Calculated properties

Calculations on In2GaTe2Se (P-3m1) (-1.5% biaxial strain in the (11-20) plane) with HSEsol yield a volume of 25.6 Å³ per atom. With r²SCAN, we obtain for SrAlGaPo4 (I222) a direction-averaged hole mass m_h (harmonic mean) of 0.208 m_e. With TPSS, we obtain for TaSb2 (P4/nmm) a mean density of states in a window of roughly ±0.2 eV centred on E_F of 0.565 states/eV per atom. With LDA, we obtain for MgAl2SiO6 (R-3) a calculated E_gap of 5.71 eV. With LDA, we obtain for cesium rubidium thallium chloride (Cs2RbTlCl4) (I4/mmm) a volume of 34.8 Å³ per atom. With PET-OMAD-S (machine-learned potential), we obtain for RuWO4 (I41md) a volume of 10.8 Å³ per atom. Calculations on niobium tantalum titanium silicide (Nb4Ta3TiSi4) (C2/m) with r2SCAN+SOC yield a volume of 16.4 Å³ per atom. Calculations on PdSb2 (Fm-3m) with SevenNet-l3i5 (machine-learned potential) (remark: without LO-TO splitting) yield an ω_max(Γ) of 43 1/cm. With HSE, we obtain for the Au-Ni-Sn compound Au2NiSn (P4/mmm) (remark: doubtful: it includes the strain energy of another functional's geometry) a formation energy of 0.01 eV per atom. Calculations on Ba2MgSe2Cl2 (I4/mmm) (keeping the Ba2MgS2Cl2 lattice) with GGA-PBEsol yield a mean electronic dielectric constant ε_∞ of 4.617, a direction-averaged n(0) of 2.149 and an optical anisotropy Δn (n_e − n_o) of -0.111. Calculations on Sr6Si2N (Fm-3m) with PET-OMAD-S (machine-learned potential) yield a formation energy of -0.41 eV per atom. With LDA, we obtain for Hf3CN2 (Immm) a mean density of states in a window of roughly ±0.2 eV centred on E_F of 0.261 states/eV per atom. With r²SCAN, we obtain for gold lithium fluoride (AuLiF6) (R-3) (remark: doubtful: two programs disagree under PBEsol) a calculated E_gap of 2.64 eV. Calculations on PbB2ZrSO5 (P1) with GGA-PBEsol yield a polycrystalline longitudinal sound velocity of 4.517 km s⁻¹, a polycrystalline transverse sound velocity of 2.420 km s⁻¹ and a Debye temperature Θ_D from the average sound velocity of 335.1 K. With r²SCAN, we obtain for CdGa4Sb4Se (R3m) a softest optical mode frequency at q = 0 (negative if unstable) of 30.42 1/cm, a direction-averaged lattice contribution to the thermal conductivity at 300 K of 11.21 W/m-K, a κ_ph(300 K) perpendicular to the c axis of 13.02 W/m-K and a direction-averaged lattice contribution to the thermal conductivity at 300 K with every element isotopically pure of 11.44 W/m-K. Calculations on Rb2ZrClI3Br2 (Cm) with LDA yield a calculated E_gap of 1.74 eV.